formula, symmetry, system, method, remark, average strain perpendicular to the loading direction [%]
hexagonal lanthanum oxide, #164, -1% axial strain in the [11-20] direction, PBEsol, -, 0.444
CrPt, #123, -1% axial strain in the [001] direction, PBEsol, -, 0.279
Sr2SnO4, P42/ncm, +0.5% uniaxial strain along [001], HSE06, -, -0.176
Pb3Sn3S4Se2, #156, -1% axial strain in the [11-20] direction, r2SCAN, "doubtful: the cells may differ in a second way, such as a distortion that only some of them made, so their differences needn't come from the stated change", 0.758
TaCo6Cu, #123, +3% axial strain in the [001] direction, PBEsol, -, -1.056
SrTa4O11, #182, -1% axial strain in the [1-100] direction, r2SCAN, -, 0.486
1T-vanadium ditelluride, -, +1% axial strain in the [0001] direction, rev-vdW-DF2, -, -0.222
Hf2VS2Se4, #164, -1.6% axial strain in the [0001] direction, r²SCAN+D3(BJ), -, 0.140
NbMo2S3Se3, #156, +0.5% axial strain in the [1-100] direction, r²SCAN+D3(BJ), -, -0.119
SrLa2Cu3Ag3, #189, -1.6% axial strain in the [11-20] direction, r2SCAN, -, 0.723
LaLi3Al2, #191, -0.5% axial strain in the [11-20] direction, r2SCAN, -, 2.318
InAl3As2P2, #156, -1.5% axial strain in the [11-20] direction, HSE06, -, 0.369